ZnHgMgP$_2$ (112) [I4$_1$/acd] / DFT (r2SCAN) / surface energy γ 0.45 J/m^2
In$_3$AsS$_3$ (001) [Cm] / r2SCAN+rVV10 (remark: perhaps lowered by a distortion) / surface energy γ 0.61 J/m^2